Calculated properties

[r²SCAN+rVV10] bare (100) face of TiN, tricarbonyl(cycloheptatriene)molybdenum adsorbed on a full inhibitor layer of acetylacetone (enol) (bound by Hacac → C5H7O2* + ½ H2; 3.4 per nm²), 1.78 nm² cell (remark: its electronic state is in doubt): shortest intermolecular H···H contact (molecule to inhibitor) = 2.12 Å, vertical distance of the precursor's Mo above the undisturbed layer's highest heavy atom = 3.6 Å, adsorbate net charge from Bader analysis = -0.16 e
[transition-state theory on ωB97M-V//r²SCAN+rVV10] amorphous HfO2 with 6.7 OH per nm², bis(ethylbenzene)molybdenum adsorbed, 1.19 nm² cell, gas at 10 Pa (remark: not checked against measurements; crowded by its periodic images; one patch of a glass that a learned potential made): log10 of the equilibrium site occupancy (fraction of sites) by the intact molecule at 250 °C, neglecting reactions = -0.3
[HSE06-D3(BJ)//r²SCAN+rVV10] α-cristobalite SiO2(101) with 4.9 Q³ silanols per nm², reaction O-H* + Mo(PhEt)2 → O-Mo(PhEt)(PhEt·H)* (Mo(PhEt)2 = bis(ethylbenzene)molybdenum), 1.63 nm² cell (remark: r2SCAN+rVV10 missed its lab check on barriers; a lower path may exist): activation energy from the adsorbed state = 1.64 eV, transition-state energy relative to the separated reactants = 0.52 eV
[transition-state theory on rev-vdW-DF2//r²SCAN+rVV10] clean (110) surface of tungsten, reaction [C4H9S]* + WOCl4 → Cl* + [C4H9S]WOCl3 at a full inhibitor layer of butanethiol (bound by BuSH → C4H9S* + ½ H2; 6.1 per nm²), 1.48 nm² cell, gas at 10 Pa (remark: not checked against measurements; from a constrained structure, not a true saddle; the adsorbed precursor is ionized, so this holds only at about one per cell; the top may be a constrained point on the way into the layer; with estimated vibrations): log10 of the site-normalized net reaction rate in s⁻¹ at 250 °C, with competing channels neglected = -33.3, log10 of the site-normalized net reaction rate in s⁻¹ at 400 °C, with competing channels neglected = -26.0, log10 of the site-normalized net reaction rate in s⁻¹ at 550 °C, with competing channels neglected = -21.4